Calculated properties

rhombohedral perovskite LaAlO₃, Cl dopant on an O site neighboring an O vacancy defect, in the lowest form on its migration path / DFT-PBEsol (remark: rough, as the host's stress is far from linear; the pair may not be bound; a rival form or path lies close; not checked against measurements) / lowest principal value of the elastic dipole (positive if it expands the crystal) (charge +3, Fermi level at the valence band top) 16.2 eV / middle principal value of the elastic dipole (positive if it expands the crystal) (charge +3, Fermi level at the valence band top) 17.9 eV / highest principal value of the elastic dipole (positive if it expands the crystal) (charge +3, Fermi level at the valence band top) 25.3 eV
monoclinic ZrO2 (P21/c), C on O's site next to Mg on Zr's site, in its lowest form at each charge / DFT-HSE06 (remark: not checked against measurements) / lowest principal value of the elastic dipole (positive if it expands the crystal) (charge +4, Fermi level at the valence band top) 7.9 eV / middle principal value of the elastic dipole (positive if it expands the crystal) (charge +4, Fermi level at the valence band top) 15.9 eV / highest principal value of the elastic dipole (positive if it expands the crystal) (charge +4, Fermi level at the valence band top) 26.6 eV
HfZrO₄ (Pc), Mg dopant on a Hf site neighboring an O vacancy defect, an ordered alloy, in its lowest form at each charge / DD-r²SCAN (remark: the supercell may bias an open shell's anisotropy; a doubtful electronic state; not checked against measurements) / lowest principal value of the elastic dipole (positive if it expands the crystal) (charge -1, Fermi level at the valence band top) -3.8 eV / middle principal value of the elastic dipole (positive if it expands the crystal) (charge -1, Fermi level at the valence band top) 2.2 eV / highest principal value of the elastic dipole (positive if it expands the crystal) (charge -1, Fermi level at the valence band top) 4.4 eV
4H-SiC, O dopant on a C site neighboring a Sc dopant on a Si site, in its lowest form at each charge / DD-r²SCAN (remark: not checked against measurements) / lowest principal value of the elastic dipole (positive if it expands the crystal) (charge +1, Fermi level at the valence band top) 0.1 eV / middle principal value of the elastic dipole (positive if it expands the crystal) (charge +1, Fermi level at the valence band top) 10.1 eV / highest principal value of the elastic dipole (positive if it expands the crystal) (charge +1, Fermi level at the valence band top) 16.9 eV
GaN, F dopant on a N site neighboring a Zn dopant on a Ga site, in its lowest form at each charge / DFT-r2SCAN (remark: not checked against measurements) / lowest principal value of the elastic dipole (positive if it expands the crystal) (charge +1, Fermi level at the valence band top) 5.6 eV / middle principal value of the elastic dipole (positive if it expands the crystal) (charge +1, Fermi level at the valence band top) 9.0 eV / highest principal value of the elastic dipole (positive if it expands the crystal) (charge +1, Fermi level at the valence band top) 9.0 eV
cubic Sc₂O₃, In interstitial, in the lowest form on its migration path / DFT-r2SCAN (remark: a rival form or path lies close; not checked against measurements) / lowest principal value of the elastic dipole (positive if it expands the crystal) (charge +3, Fermi level at the valence band top) 16.2 eV / middle principal value of the elastic dipole (positive if it expands the crystal) (charge +3, Fermi level at the valence band top) 16.2 eV / highest principal value of the elastic dipole (positive if it expands the crystal) (charge +3, Fermi level at the valence band top) 19.2 eV
alpha-quartz SiO₂ (P3₂21), Al dopant on a Si site neighboring a K interstitial, in its lowest form at each charge / DFT-r2SCAN (remark: the supercell may bias an open shell's anisotropy; depends on the cell's size; not checked against measurements) / lowest principal value of the elastic dipole (positive if it expands the crystal) (charge +1, Fermi level at the valence band top) 2.7 eV / middle principal value of the elastic dipole (positive if it expands the crystal) (charge +1, Fermi level at the valence band top) 9.6 eV / highest principal value of the elastic dipole (positive if it expands the crystal) (charge +1, Fermi level at the valence band top) 17.2 eV
alpha-Al₂O₃ (R-3c), Ge dopant on an Al site neighboring a Ge dopant on an Al site, in its lowest form at each charge / DFT-HSE06 (remark: the pair may not be bound; not checked against measurements) / lowest principal value of the elastic dipole (positive if it expands the crystal) (charge -2, Fermi level at the valence band top) 16.7 eV / middle principal value of the elastic dipole (positive if it expands the crystal) (charge -2, Fermi level at the valence band top) 51.1 eV / highest principal value of the elastic dipole (positive if it expands the crystal) (charge -2, Fermi level at the valence band top) 54.9 eV
Si, substitutional Au atom neighboring a Mn interstitial, in its lowest form at each charge / DD-r²SCAN / lowest principal value of the elastic dipole (positive if it expands the crystal) (charge +1, Fermi level at the valence band top) 3.6 eV / middle principal value of the elastic dipole (positive if it expands the crystal) (charge +1, Fermi level at the valence band top) 3.6 eV / highest principal value of the elastic dipole (positive if it expands the crystal) (charge +1, Fermi level at the valence band top) 13.2 eV
AlN, Ca dopant on an Al site neighboring a Zr dopant on an Al site, in its lowest form at each charge / DFT-r2SCAN (remark: not checked against measurements) / lowest principal value of the elastic dipole (positive if it expands the crystal) (charge -1, Fermi level at the valence band top) 13.1 eV / middle principal value of the elastic dipole (positive if it expands the crystal) (charge -1, Fermi level at the valence band top) 37.0 eV / highest principal value of the elastic dipole (positive if it expands the crystal) (charge -1, Fermi level at the valence band top) 39.6 eV
beta-Ga2O3 (C2/m), N on O's site next to Zr on Ga's site, in its lowest form at each charge / DFT-r2SCAN (remark: not checked against measurements) / lowest principal value of the elastic dipole (positive if it expands the crystal) (charge 0) 11.1 eV / middle principal value of the elastic dipole (positive if it expands the crystal) (charge 0) 12.2 eV / highest principal value of the elastic dipole (positive if it expands the crystal) (charge 0) 14.2 eV
GaP, Ni dopant on a Ga site, in its lowest form at each charge / DD-r²SCAN (remark: not checked against measurements) / lowest principal value of the elastic dipole (positive if it expands the crystal) (charge -1, Fermi level at the valence band top) -4.1 eV / middle principal value of the elastic dipole (positive if it expands the crystal) (charge -1, Fermi level at the valence band top) -4.1 eV / highest principal value of the elastic dipole (positive if it expands the crystal) (charge -1, Fermi level at the valence band top) 0.4 eV
m-HfO₂, Mg dopant on a Hf site neighboring a Mg dopant on a Hf site, in its lowest form at each charge / DFT-HSE06 (remark: not checked against measurements) / lowest principal value of the elastic dipole (positive if it expands the crystal) (charge -2, Fermi level at the valence band top) -8.1 eV / middle principal value of the elastic dipole (positive if it expands the crystal) (charge -2, Fermi level at the valence band top) -3.4 eV / highest principal value of the elastic dipole (positive if it expands the crystal) (charge -2, Fermi level at the valence band top) 8.1 eV
cubic BN, Hf interstitial, in the lowest form on its migration path / DFT-HSE06 (remark: not checked against measurements) / lowest principal value of the elastic dipole (positive if it expands the crystal) (charge +4, Fermi level at the valence band top) 60.3 eV / middle principal value of the elastic dipole (positive if it expands the crystal) (charge +4, Fermi level at the valence band top) 62.1 eV / highest principal value of the elastic dipole (positive if it expands the crystal) (charge +4, Fermi level at the valence band top) 62.1 eV
ZnO, Rh dopant on a Zn site, in its lowest form at each charge / DFT-HSE06 (remark: not checked against measurements) / lowest principal value of the elastic dipole (positive if it expands the crystal) (charge +2, Fermi level at the valence band top) 5.5 eV / middle principal value of the elastic dipole (positive if it expands the crystal) (charge +2, Fermi level at the valence band top) 8.8 eV / highest principal value of the elastic dipole (positive if it expands the crystal) (charge +2, Fermi level at the valence band top) 14.1 eV
MgO (Fm-3m), Ga on Mg's site next to a vacancy of O, in its lowest form at each charge / DFT-r2SCAN (remark: not checked against measurements) / lowest principal value of the elastic dipole (positive if it expands the crystal) (charge +1, Fermi level at the valence band top) -0.9 eV / middle principal value of the elastic dipole (positive if it expands the crystal) (charge +1, Fermi level at the valence band top) 2.7 eV / highest principal value of the elastic dipole (positive if it expands the crystal) (charge +1, Fermi level at the valence band top) 2.7 eV
β-Si₃N₄, Hf dopant on a Si site neighboring a Hf dopant on a Si site, in its lowest form at each charge / DFT-HSE06 (remark: not checked against measurements) / lowest principal value of the elastic dipole (positive if it expands the crystal) (charge -2, Fermi level at the valence band top) 26.5 eV / middle principal value of the elastic dipole (positive if it expands the crystal) (charge -2, Fermi level at the valence band top) 39.9 eV / highest principal value of the elastic dipole (positive if it expands the crystal) (charge -2, Fermi level at the valence band top) 50.4 eV
cubic BAs (F-43m), Ni on B's site, in its lowest form at each charge / DFT-HSE06 (remark: not checked against measurements) / lowest principal value of the elastic dipole (positive if it expands the crystal) (charge -1, Fermi level at the valence band top) 6.9 eV / middle principal value of the elastic dipole (positive if it expands the crystal) (charge -1, Fermi level at the valence band top) 7.5 eV / highest principal value of the elastic dipole (positive if it expands the crystal) (charge -1, Fermi level at the valence band top) 16.1 eV
alpha-Ta, Cr-vacancy complex, in the lowest form on its migration path / RPBE (remark: the same calculation in PBEsol missed its lab check) / lowest principal value of the elastic dipole (positive if it expands the crystal) -17.6 eV / middle principal value of the elastic dipole (positive if it expands the crystal) -17.2 eV / highest principal value of the elastic dipole (positive if it expands the crystal) -17.2 eV
diamond-cubic Ge (Fd-3m), Al on Ge's site next to P on Ge's site, in its lowest form at each charge / DFT-r2SCAN / lowest principal value of the elastic dipole (positive if it expands the crystal) (charge 0) -1.6 eV / middle principal value of the elastic dipole (positive if it expands the crystal) (charge 0) -1.0 eV / highest principal value of the elastic dipole (positive if it expands the crystal) (charge 0) -1.0 eV
bixbyite Y₂O₃, Al dopant on an Y site neighboring a Zr dopant on an Y site, in its lowest form at each charge / DD-r²SCAN (remark: the supercell may bias an open shell's anisotropy; not checked against measurements) / lowest principal value of the elastic dipole (positive if it expands the crystal) (charge +2, Fermi level at the valence band top) -19.6 eV / middle principal value of the elastic dipole (positive if it expands the crystal) (charge +2, Fermi level at the valence band top) -18.0 eV / highest principal value of the elastic dipole (positive if it expands the crystal) (charge +2, Fermi level at the valence band top) -15.7 eV